DFT results

Task: estimate the r²SCAN result for 8H-silicon carbide.
Answer: density 3.22 g/cm³, energy above competing phases -297 meV/atom and cohesive energy 6.44 eV/atom
As measured, SiC (alpha, P63mc) has a density of 3.15 g/cm³ (single crystal, whisker, from specific gravity). As measured, SiC (phase not stated) has a cohesive energy of 1230 kJ/mol (298 K, enthalpy of atomization at 25 C).